Relaxed structures from a DFT study of Se on P's site at the P core of the 30° Shockley partial in InP (F-43m)

They can include metastable forms and reference structures, such as a clean host or a free molecule. Learned potentials proposed many of the starting structures, and made any amorphous part.

The defect in the dipole's cell (In288P287Se, charge +1), relaxed in r2SCAN:
576
Lattice="22.3452 -20.4671 0.9988 21.172 20.4671 -0.9253 0 0 16.707" pbc="T T T"
P 13.011 9.784 -0.405
P 27.526 9.798 -0.25
In 15.438 10.622 -0.277
In 29.921 10.679 -0.334
P 15.469 13.189 -0.254
P 17.893 6.381 -0.228
P 25.152 6.383 -0.187
In 20.309 7.225 -0.189
In 27.55 7.247 -0.249
P 20.291 9.783 -0.207
In 22.703 10.637 -0.2
P 22.716 13.194 -0.163
In 17.895 14.034 -0.174
In 25.127 14.055 -0.198
P 22.817 2.97 -0.103
In 25.213 3.83 -0.127
P 17.963 16.596 -0.08
P 25.172 16.611 -0.112
In 20.393 17.462 -0.055
In 15.7 0.425 0.015
In 22.955 0.418 0.035
P 13.297 -0.446 0.059
In 28.004 -2.997 0.244
In 13.479 -2.989 0.272
P 30.53 -7.241 0.395
P 32.969 -3.76 0.375
In 11.126 -6.363 0.471
In 32.948 -6.356 0.487
P 11.072 -3.799 0.451
P 8.737 -7.246 0.627
In 6.411 -2.997 0.73
In 35.419 -3.024 0.808
P 6.626 -0.436 0.872
In 4.224 0.435 0.972
P 42.927 -0.446 1.117
P 35.718 -0.458 1.182
In 40.548 0.431 1.174
P 4.431 2.989 1.243
In 6.873 3.835 1.302
P 6.928 6.393 1.421
In 35.994 3.936 1.471
P 35.985 6.466 1.539
In 33.556 0.677 1.587
In 9.368 7.191 1.613
P 11.857 2.921 1.723
P 33.572 3.158 1.696
In 31.15 7.302 1.715
P 31.137 9.842 1.737
In 11.798 10.651 1.666
In 14.286 3.808 1.847
P 14.239 6.37 1.765
P 28.765 6.408 1.838
P 16.655 9.78 1.822
In 26.312 10.636 1.845
In 28.797 3.861 1.881
P 21.526 6.376 1.906
In 16.664 7.217 1.85
In 23.932 7.229 1.898
P 23.906 9.782 1.887
In 19.076 10.627 1.879
P 19.1 13.188 1.914
P 26.305 13.187 1.886
In 21.518 14.045 1.933
P 19.183 2.974 1.952
P 26.424 2.971 1.969
In 21.591 3.822 1.972
P 21.581 16.604 2.024
In 23.998 17.478 1.998
P 16.92 -0.428 2.124
P 24.198 -0.442 2.122
P 31.393 -0.435 2.097
In 19.323 0.422 2.104
In 26.589 0.421 2.102
In 21.951 -16.616 2.248
In 12.219 0.429 2.187
P 19.533 -17.479 2.287
P 22.012 -14.059 2.333
In 24.432 -13.208 2.344
P 19.593 -7.233 2.349
In 22.003 -6.39 2.337
P 21.939 -3.836 2.259
In 17.081 -2.978 2.274
In 24.349 -2.995 2.275
In 17.226 -13.172 2.383
P 17.212 -10.627 2.415
P 24.453 -10.648 2.372
In 19.623 -9.785 2.37
In 26.876 -9.812 2.42
P 26.868 -7.246 2.388
In 14.745 -6.387 2.424
P 14.683 -3.834 2.362
P 29.255 -3.833 2.367
In 31.683 -2.997 2.425
In 12.368 -9.769 2.534
In 29.289 -6.406 2.465
P 31.73 -10.695 2.564
P 12.335 -7.217 2.552
P 34.164 -7.232 2.605
In 9.936 -3.139 2.644
In 7.533 -6.432 2.737
In 36.598 -6.421 2.823
P 7.528 -3.884 2.822
P 36.649 -3.847 2.909
In 39.099 -3.016 3.006
In 7.657 0.475 3.034
P 3.02 -0.429 3.069
In 0.622 0.431 3.136
P 39.293 -0.452 3.229
Se 10.025 -0.579 3.27
In 36.941 0.477 3.299
P 8.084 2.976 3.416
P 37.109 3.016 3.552
In 34.782 7.292 3.643
P 10.577 6.298 3.73
In 10.565 3.706 3.764
In 32.327 3.955 3.803
P 32.365 6.48 3.795
In 12.995 7.194 3.836
P 13.007 9.774 3.775
In 29.923 10.661 3.839
In 27.545 7.248 3.929
P 27.523 9.796 3.926
In 15.431 10.624 3.9
P 15.459 13.195 3.923
P 15.538 2.961 3.964
P 29.994 3.006 3.985
In 17.954 3.819 4.026
In 25.207 3.83 4.047
P 17.892 6.376 3.951
P 25.149 6.381 3.985
In 20.308 7.222 3.989
P 20.288 9.779 3.97
In 22.701 10.632 3.979
P 22.712 13.189 4.016
In 17.887 14.036 4.001
In 25.121 14.049 3.989
P 22.815 2.968 4.067
P 17.948 16.6 4.094
P 25.165 16.606 4.076
In 20.377 17.465 4.117
P 27.79 -0.454 4.215
P 20.576 -0.437 4.184
In 15.745 0.415 4.235
In 22.967 0.417 4.186
In 30.143 0.471 4.159
P 23.138 -17.478 4.331
In 25.566 -16.623 4.337
In 20.714 -2.988 4.334
In 18.358 -16.604 4.385
P 25.633 -14.063 4.432
In 20.814 -13.2 4.426
P 23.219 -7.241 4.432
In 18.377 -6.39 4.433
P 18.313 -3.838 4.354
P 25.58 -3.846 4.381
In 27.997 -3.008 4.431
P 13.35 -0.44 4.35
P 18.398 -14.051 4.464
In 28.06 -13.222 4.505
P 28.09 -10.656 4.522
P 20.822 -10.644 4.456
In 16.002 -9.79 4.51
In 23.239 -9.799 4.457
P 15.973 -7.243 4.493
In 25.637 -6.407 4.465
In 13.5 -2.993 4.468
P 13.594 -10.638 4.591
In 30.518 -9.821 4.633
P 30.526 -7.241 4.576
P 32.97 -3.771 4.575
In 11.156 -6.434 4.696
In 32.948 -6.368 4.672
P 8.745 -7.264 4.809
P 11.127 -3.887 4.752
In 6.401 -2.995 4.952
In 35.418 -3.013 4.997
P 6.566 -0.437 5.147
In 4.178 0.435 5.203
P 42.883 -0.439 5.266
In 40.495 0.433 5.336
P 35.686 -0.443 5.363
P 4.416 2.988 5.433
In 6.859 3.826 5.509
P 6.923 6.386 5.605
In 35.984 3.931 5.671
P 35.977 6.461 5.725
In 9.363 7.188 5.792
In 11.796 10.649 5.844
In 33.53 0.678 5.884
P 11.838 2.867 5.915
P 33.558 3.161 5.891
P 14.23 6.344 5.943
In 31.14 7.294 5.898
P 31.137 9.829 5.911
In 14.271 3.772 6.025
P 28.755 6.403 6.013
In 16.654 7.206 6.026
P 16.649 9.771 5.995
In 26.311 10.629 6.025
P 19.2 2.974 6.124
P 26.409 2.967 6.142
In 21.605 3.824 6.149
In 28.779 3.859 6.077
P 21.531 6.377 6.082
In 23.937 7.226 6.076
P 23.906 9.778 6.064
In 19.07 10.62 6.055
P 19.092 13.181 6.086
P 26.305 13.178 6.066
In 21.508 14.039 6.109
P 21.56 16.598 6.194
In 23.973 17.471 6.178
P 17.024 -0.444 6.285
P 24.165 -0.449 6.292
P 31.361 -0.449 6.282
In 19.401 0.426 6.272
In 26.546 0.416 6.277
In 21.937 -16.616 6.425
P 21.932 -3.84 6.435
In 17.121 -2.995 6.447
P 19.517 -17.48 6.466
P 22.004 -14.059 6.51
In 24.425 -13.209 6.52
P 24.447 -10.649 6.549
In 19.618 -9.788 6.546
P 19.587 -7.236 6.525
In 21.997 -6.394 6.513
P 14.737 -3.87 6.523
In 24.34 -3 6.451
In 12.095 0.361 6.485
In 17.219 -13.176 6.565
P 17.207 -10.631 6.594
In 26.87 -9.814 6.605
P 26.861 -7.249 6.569
In 14.776 -6.418 6.596
In 29.283 -6.409 6.648
P 29.245 -3.838 6.553
In 31.674 -3.008 6.625
P 31.728 -10.698 6.74
In 12.391 -9.854 6.706
P 12.394 -7.324 6.718
P 34.162 -7.236 6.788
In 7.536 -6.446 6.916
In 9.941 -3.116 6.912
In 36.592 -6.409 7.004
P 7.533 -3.904 7.017
P 36.634 -3.835 7.1
In 39.084 -3.008 7.184
P 2.94 -0.435 7.251
In 0.563 0.437 7.295
In 7.666 0.429 7.31
P 39.263 -0.445 7.403
In 36.894 0.466 7.536
P 8.088 2.954 7.602
P 9.938 -0.645 7.734
P 37.092 3.014 7.748
In 34.776 7.273 7.845
In 10.567 3.715 7.945
P 10.577 6.303 7.906
In 32.319 3.951 8.014
P 32.353 6.48 7.971
In 12.996 7.196 8.01
P 13.006 9.774 7.951
In 29.917 10.645 8.016
P 15.563 2.966 8.135
P 17.899 6.382 8.124
In 27.547 7.234 8.116
P 20.288 9.781 8.146
P 27.52 9.782 8.105
In 15.431 10.622 8.073
P 15.459 13.19 8.092
P 22.821 2.967 8.249
P 29.981 2.999 8.157
In 17.973 3.828 8.196
In 25.215 3.824 8.236
P 25.149 6.375 8.166
In 20.314 7.225 8.165
In 22.701 10.63 8.156
P 22.705 13.185 8.192
In 17.886 14.033 8.174
In 25.114 14.042 8.165
P 25.14 16.593 8.25
In 30.095 0.459 8.329
P 17.946 16.593 8.261
In 20.369 17.463 8.292
P 13.527 -0.494 8.43
P 27.738 -0.456 8.377
P 20.587 -0.436 8.385
In 15.862 0.429 8.365
In 22.977 0.416 8.381
P 23.124 -17.476 8.507
In 25.552 -16.615 8.521
P 18.325 -3.842 8.544
In 20.722 -2.988 8.518
In 18.335 -16.606 8.568
P 18.391 -14.052 8.646
P 25.627 -14.058 8.61
In 20.805 -13.2 8.604
P 20.815 -10.644 8.635
In 23.232 -9.801 8.635
P 23.21 -7.244 8.61
In 18.382 -6.394 8.619
In 25.628 -6.409 8.644
P 25.566 -3.85 8.56
In 13.556 -3.044 8.626
In 27.979 -3.003 8.613
In 28.061 -13.234 8.694
P 28.09 -10.666 8.703
In 16.001 -9.798 8.696
P 15.98 -7.25 8.684
P 13.598 -10.658 8.793
In 30.516 -9.823 8.811
P 30.526 -7.244 8.755
In 11.188 -6.571 8.831
P 11.237 -4.064 8.843
P 32.978 -3.768 8.759
In 32.947 -6.358 8.852
P 8.746 -7.285 8.982
In 6.365 -2.993 9.122
In 35.419 -2.937 9.191
P 6.422 -0.443 9.334
P 42.879 -0.443 9.44
In 4.082 0.454 9.378
In 40.503 0.432 9.492
P 35.593 -0.388 9.573
P 4.408 2.996 9.61
In 6.875 3.792 9.7
P 6.926 6.361 9.79
In 35.927 3.902 9.871
P 35.975 6.444 9.92
P 9.994 -0.658 9.991
In 9.362 7.186 9.97
In 11.795 10.651 10.021
P 11.901 2.904 10.068
P 33.522 3.13 10.056
P 14.249 6.373 10.115
In 31.138 7.301 10.075
P 31.137 9.835 10.091
In 14.307 3.811 10.193
P 28.762 6.389 10.196
In 16.67 7.221 10.201
P 16.655 9.782 10.17
P 23.912 9.783 10.24
In 19.075 10.627 10.232
In 26.318 10.638 10.2
P 26.318 13.188 10.235
P 19.202 2.978 10.303
P 26.425 2.966 10.33
In 21.606 3.826 10.328
In 28.811 3.837 10.279
P 21.535 6.38 10.259
In 23.941 7.229 10.255
P 19.09 13.187 10.264
In 21.506 14.041 10.286
P 31.262 -0.463 10.39
P 21.551 16.598 10.372
In 23.962 17.469 10.351
P 17.014 -0.434 10.486
P 24.173 -0.447 10.489
In 12.273 0.381 10.453
In 19.394 0.429 10.469
In 26.559 0.415 10.471
P 19.511 -17.482 10.638
In 21.926 -16.613 10.601
P 21.93 -3.839 10.622
In 17.127 -2.986 10.631
In 24.339 -2.999 10.635
P 22 -14.057 10.686
In 17.209 -13.182 10.75
In 24.419 -13.208 10.7
P 24.442 -10.65 10.726
In 19.615 -9.79 10.729
P 26.854 -7.257 10.745
P 19.587 -7.237 10.713
In 21.997 -6.394 10.696
P 14.746 -3.866 10.722
P 29.227 -3.853 10.726
In 33.502 0.664 10.684
P 17.205 -10.634 10.781
In 26.866 -9.819 10.78
In 14.773 -6.413 10.78
In 29.274 -6.416 10.822
In 9.997 -3.112 10.85
In 31.64 -2.974 10.773
P 31.728 -10.7 10.917
In 12.393 -9.847 10.905
P 12.394 -7.318 10.924
P 34.164 -7.234 10.963
In 7.548 -6.417 11.084
In 36.597 -6.413 11.172
P 7.574 -3.873 11.16
P 36.657 -3.846 11.255
In 7.882 0.344 11.343
In 39.105 -3.015 11.36
P 2.892 -0.439 11.433
In 0.529 0.441 11.485
P 39.35 -0.463 11.579
In 36.971 0.381 11.656
P 8.156 2.893 11.766
P 37.098 2.958 11.91
In 34.777 7.297 12.023
In 10.609 3.711 12.105
P 10.59 6.302 12.074
P 13.01 9.78 12.126
In 32.378 4.001 12.176
P 32.352 6.523 12.16
In 13.003 7.203 12.183
In 15.435 10.626 12.249
In 29.924 10.666 12.19
P 15.556 2.976 12.312
P 30.044 2.971 12.343
P 17.901 6.384 12.301
P 25.154 6.379 12.344
In 20.315 7.227 12.341
In 27.553 7.244 12.287
P 20.292 9.784 12.322
P 27.527 9.793 12.281
In 22.704 10.635 12.331
P 15.462 13.193 12.268
In 25.123 14.052 12.332
P 22.82 2.97 12.43
In 17.968 3.827 12.373
In 25.216 3.825 12.412
P 22.713 13.191 12.365
In 17.888 14.034 12.357
P 25.165 16.605 12.409
In 15.764 0.428 12.533
In 30.127 0.397 12.521
P 17.951 16.594 12.45
In 20.375 17.463 12.477
P 27.748 -0.457 12.583
P 13.39 -0.448 12.596
P 20.578 -0.432 12.58
In 22.972 0.419 12.57
P 23.119 -17.473 12.68
In 18.32 -16.62 12.739
In 25.549 -16.611 12.697
P 25.566 -3.851 12.74
P 18.317 -3.832 12.735
In 20.718 -2.984 12.704
P 18.393 -14.062 12.822
P 25.627 -14.054 12.787
In 20.805 -13.205 12.783
P 20.817 -10.648 12.814
In 23.232 -9.802 12.814
P 23.212 -7.245 12.791
In 18.378 -6.385 12.802
In 25.629 -6.409 12.821
In 13.506 -2.998 12.778
In 27.979 -3.004 12.787
In 28.063 -13.232 12.867
P 28.093 -10.663 12.876
In 16.003 -9.783 12.879
P 15.975 -7.235 12.874
P 30.532 -7.238 12.926
P 32.986 -3.743 12.91
P 13.599 -10.632 12.994
In 30.52 -9.818 12.986
In 11.162 -6.434 12.983
In 32.949 -6.336 13.019
P 11.143 -3.901 12.969
P 8.752 -7.262 13.152
In 6.395 -2.967 13.27
In 35.454 -2.989 13.352
P 6.518 -0.417 13.402
In 4.152 0.438 13.488
In 33.595 0.66 13.498
P 42.893 -0.444 13.652
In 40.515 0.428 13.7
P 35.834 -0.479 13.787
P 4.425 2.987 13.769
In 6.896 3.77 13.84
P 6.935 6.348 13.949
In 35.962 3.916 14.009
P 35.989 6.454 14.087
In 9.367 7.183 14.136
P 9.803 -0.572 14.192
P 33.579 3.109 14.228
In 11.795 10.653 14.193
P 11.893 2.921 14.25
P 14.25 6.376 14.291
In 31.141 7.32 14.261
P 16.658 9.786 14.347
P 31.134 9.857 14.275
In 14.297 3.813 14.37
In 28.817 3.844 14.404
P 21.531 6.378 14.437
P 28.766 6.399 14.37
In 16.67 7.224 14.377
In 23.938 7.229 14.429
P 23.91 9.783 14.417
In 19.079 10.629 14.408
In 26.315 10.639 14.375
P 19.1 13.189 14.442
P 26.312 13.189 14.409
P 19.19 2.977 14.484
P 26.431 2.972 14.505
In 21.597 3.823 14.505
In 21.518 14.046 14.461
P 21.577 16.604 14.549
In 23.995 17.475 14.518
P 31.495 -0.379 14.602
In 12.062 0.375 14.632
In 19.343 0.426 14.644
P 16.944 -0.426 14.658
P 24.177 -0.444 14.676
In 26.563 0.42 14.658
P 19.517 -17.482 14.811
In 21.932 -16.615 14.777
P 21.933 -3.837 14.803
In 17.089 -2.977 14.808
In 24.342 -2.996 14.813
P 22.006 -14.058 14.864
In 17.221 -13.174 14.92
In 24.425 -13.205 14.877
P 24.451 -10.646 14.903
In 19.621 -9.784 14.906
P 19.589 -7.232 14.891
P 26.87 -7.243 14.918
In 21.999 -6.391 14.874
P 14.693 -3.83 14.891
P 29.263 -3.827 14.892
In 31.676 -2.921 14.93
P 17.212 -10.627 14.958
In 26.874 -9.807 14.952
In 14.752 -6.38 14.956
In 29.292 -6.396 14.992
In 9.915 -2.937 15.027
P 31.73 -10.701 15.09
In 12.372 -9.774 15.078
P 12.348 -7.227 15.092
P 34.163 -7.232 15.133
In 7.541 -6.417 15.251
P 7.557 -3.88 15.325
In 36.601 -6.431 15.356
P 36.662 -3.866 15.444
In 39.103 -3.012 15.545
In 7.889 0.399 15.494
P 2.99 -0.432 15.597
In 0.603 0.434 15.667
P 39.348 -0.459 15.793
In 36.995 0.462 15.847
P 8.122 2.938 15.957
P 37.122 3.008 16.08
In 34.775 7.31 16.176
In 10.578 3.732 16.26
In 32.359 3.948 16.291
P 10.587 6.317 16.256
P 32.366 6.482 16.326
In 13.004 7.206 16.358
P 15.538 2.974 16.493
P 30.017 3.008 16.513
In 30.191 0.464 16.629
In 17.954 3.823 16.554
P 20.557 -0.432 16.745
P 27.821 -0.443 16.743
P 23.136 -17.475 16.854
In 18.358 -16.606 16.917
In 25.567 -16.621 16.859
P 18.301 -3.829 16.902
P 25.587 -3.841 16.913
In 20.705 -2.984 16.875
P 18.405 -14.052 16.996
P 25.635 -14.061 16.96
In 20.817 -13.198 16.959
In 28.067 -13.231 17.022
P 28.094 -10.662 17.046
P 20.827 -10.643 16.989
In 15.997 -9.775 17.047
In 23.242 -9.796 16.989
P 15.962 -7.226 17.04
P 23.224 -7.239 16.964
In 18.37 -6.382 16.974
In 25.641 -6.401 16.994
P 13.587 -10.613 17.148
In 30.521 -9.822 17.16
